Crystal & Symmetry & Theory & Result \\
\hline
Mg-Pd-Au compound Mg$_3$Pd$_2$Au & P4/mmm, no. 123 & r²SCAN & intensity reflection coefficient at 450 nm 66 %; intensity reflection coefficient at 550 nm 66 %; intensity reflection coefficient at 633 nm 75 %; intensity reflection coefficient at 650 nm 78 % \\
potassium sodium bismuth arsenide K$_4$Na$_2$BiAs & P$\bar{6}$m2, no. 187 & r²SCAN+rVV10 & V/N 35.2 Å³/atom \\
palladium tin fluoride PdSnF$_6$ & R$\bar{3}$, no. 148 & r²SCAN & E(VB) − E(VB−1) in the spin channel of the valence-band maximum 0.00 eV \\
MnMgP$_2$O$_7$ & P2$_1$/c, no. 14 & r²SCAN+U & E$_f$ -2.66 eV atom⁻¹ \\